DFT results

PbICl (lead chloride iodide) (Pnma); HSEsol; computed E$_{gap}$ 3.38 eV
LuSbO$_{4}$ (C2/c); DD-r2SCANH with spin-orbit coupling; computed E$_{gap}$ 5.02 eV
K3Bi2 (C2/c); HSE06; computed E$_{gap}$ 0.00 eV
PbBi$_{2}$O$_{4}$Br$_{2}$ (Ccce), start: r²SCAN; GW (G0W0 from r2SCAN); computed E$_{gap}$ 1.94 eV
alpha-sodium manganese dioxide (C2/m); HSE06; computed E$_{gap}$ 3.81 eV
KCeAuS$_{3}$ (Cmcm); HSE06; computed E$_{gap}$ 1.79 eV
RbBa$_{3}$N (P6$_{3}$/mmc); r2SCAN+rVV10; computed E$_{gap}$ 0.00 eV
K3P (P63/mmc); DD-r2SCANH; computed E$_{gap}$ 1.34 eV
NaPd$_{2}$H$_{2}$ (P$\bar{3}$m1); r2SCAN; computed E$_{gap}$ 0.00 eV
Ni$_{6}$Si$_{2}$As (P$\bar{6}$2m); r2SCAN; computed E$_{gap}$ 0.00 eV
CsLa$_{2}$I$_{4}$Br (I4/mcm), treated as non-magnetic; r2SCAN+rVV10; computed E$_{gap}$ 0.34 eV
UOsSi (P63/mmc); r2SCAN; computed E$_{gap}$ 0.00 eV
Na$_{2}$C$_{2}$ (sodium carbide) (I4$_{1}$/acd); r2SCAN; computed E$_{gap}$ 3.70 eV
sulvanite copper niobium sulfide; HSE06; computed E$_{gap}$ 2.61 eV
MgSiF6 (P312); DD-r2SCANH; computed E$_{gap}$ 14.88 eV
Cs$_{3}$NaPb$_{8}$O$_{18}$ (P6$_{3}$/mmc); r2SCAN+rVV10; computed E$_{gap}$ 1.59 eV
CsInTe2 (I4/mcm); r2SCAN; computed E$_{gap}$ 1.58 eV [experiment: band gap = 2.16 eV]
NaYHg$_{4}$O$_{4}$ (C2/c); r2SCAN; computed E$_{gap}$ 2.14 eV
HfWSiO$_{7}$ (P6$_{3}$mc); PBE; computed E$_{gap}$ 3.67 eV
LiScF4 (I41/a); HSE06; computed E$_{gap}$ 8.84 eV
TlPbLaSe$_{6}$ (I422); HSE06; computed E$_{gap}$ 1.17 eV
Zr$_{4}$I$_{5}$Br$_{3}$ (Cm); HSEsol; computed E$_{gap}$ 0.88 eV
NaGdO$_{2}$ (R$\bar{3}$m); PBE; computed E$_{gap}$ 3.36 eV
BaSiF$_{6}$ (barium hexafluorosilicate) (R$\bar{3}$m); HSE06; computed E$_{gap}$ 10.17 eV
RbLi3BeO3 (Cmmm); r2SCAN; computed E$_{gap}$ 5.49 eV
α-BaZn$_{2}$P$_{2}$; HSE06; computed E$_{gap}$ 0.94 eV
Na3AuS2 (R-3c); HSE06; computed E$_{gap}$ 3.45 eV
BiTeBr (bismuth tellurobromide) (P6$_{3}$mc); HSE06; computed E$_{gap}$ 1.71 eV [experiment: BiTeBr (P3m1): band gap = 0.47 eV (295 K, indirect, absorption edge)]
Pb$_{2}$HfTiO$_{6}$ (P4mm); HSE06; computed E$_{gap}$ 3.48 eV
Li$_{2}$AlO$_{2}$F (P$\bar{3}$m1); HSE06; computed E$_{gap}$ 8.68 eV
ScPtGe (P$\bar{6}$m2); r2SCAN; computed E$_{gap}$ 0.00 eV
MnFeB (Ima2); r2SCAN; computed E$_{gap}$ 0.00 eV